Calculated properties

CaZn2In (space group Fm-3m) was studied in WC, where its DOS near EF (about ±0.2 eV) equals 0.321 states/eV per atom.
Within HSE06+D3(BJ), GeBiTe2Se (space group C2) (-0.5% biaxial strain in the (001) plane) is found to have a frequency of the lowest Γ-point optical mode (negative values denote imaginary frequencies) of 21.03 cm-1.
rhombohedral Zn2Cd2Se3Te (space group #160) was studied in r2SCAN, where its frequency of the lowest Γ-point optical mode (negative values denote imaginary frequencies) equals 29.19 cm-1.
hexagonal SnTi4N2O (space group #187) was studied in WC, where its DOS near EF (about ±0.2 eV) equals 0.536 states/eV per atom.
Within BLYP, tetragonal MgCaCs2As2 (space group #115) is found to have a frequency of the lowest Γ-point optical mode (negative values denote imaginary frequencies) of 44.84 cm-1.
Within SCAN, hexagonal cadmium telluride (uniaxial strain ∥ [0001]: -0.5%) is found to have a strain-induced change in total energy of -0.114 meV/atom and a uniaxial stress (tension positive) of -0.318 GPa.
Within optB86b-vdW, TaS (space group I41md) is found to have an average volume per atom of 15 A^3/atom.
Within HSE06, CsCdTlCl6 (space group P312) (remark: without LO-TO splitting) is found to have a highest phonon wavenumber at q = 0 (without LO–TO splitting) of 252 cm-1.